Computed values

| Compound | Case | Method | Remark | Result |
|---|---|---|---|---|
| thermal ALD of Mo₃Si on Si-terminated Mo₃Si(110) using MoO₂Cl₂, SiHCl₃ and H₂ in sequence | doses: 10 Pa for 2 s then 100 Pa for 10 s then 100 Pa for 10 s, with 5 s purges | a mean-field microkinetic model on r2SCAN+rVV10//rev-vdW-DF2 (worse than guessing on published processes) | this model missed its lab check; some by-products' volatility is assumed; saturation is unsure, as dense layers rebuild the surface; self-limited growth, with solid SiO2 favoured | net GPC (Mo, 200 °C) 0.21 atoms/nm²; net GPC (Si, 200 °C) 0.083 atoms/nm² |
| Mo growth on Mo(110) by thermal ALD, half-cycle A: Mo(C₆H₆)(CO)₃, half-cycle B: O₂ | doses: 10 Pa for 2 s then 100 Pa for 10 s, with 5 s purges | a mean-field microkinetic model on rev-vdW-DF2 (worse than guessing on published processes) | this model missed its lab check; the model has no sink for the precursor's carbon, so any that stays limits growth; saturation is unsure, as dense layers rebuild the surface; unlimited, CVD-like growth from an endless supply of gas, with solid C favoured; the precursor alone deposits more if its residues can form a compound | net GPC (Mo, 400 °C) 71 atoms/nm² |
| thermal ALD, film: MoSi₂, starting surface: tetragonal MoSi₂(112), Si-terminated, pulse sequence: MoCl₄, SiH₄ | doses: 10 Pa for 2 s then 100 Pa for 10 s, with 5 s purges | a mean-field microkinetic model on rev-vdW-DF2 (worse than guessing on published processes) | this model missed its lab check; some by-products' volatility is assumed; saturation is unsure, as dense layers rebuild the surface; self-limited growth; the amount may depend on the film's assumed reach | net GPC (Mo, 400 °C) 9.2 atoms/nm²; net GPC (Si, 400 °C) 18 atoms/nm² |